{"compound": "In2Al5GaAs8", "space_group": "Imm2", "method": "PET-OMat-S (machine-learned potential)", "shear modulus (Hill average) [GPa]": 34.54, "Young's modulus (Hill average) [GPa]": 87.12, "highest zone-centre vibration of the computed cell [cm⁻¹]": 347.8, "energy of mixing from InGa3As4 and InAl3As4 in the Amm2 structure [meV/atom]": -0.098, "Poisson's ratio (Hill average)": 0.261, "Vickers hardness (empirical estimate) [GPa]": 5.216}
{"compound": "ZnMgO2(110) slab", "space_group": "No. 123", "system": "8.5-Å-thick slab", "method": "DFT (r2SCAN)", "mean distance to the nearest neighbour [Å]": 2.106, "distance between the film's outermost nuclei [Å]": 6.463, "shortest distance between two atoms [Å]": 2.090}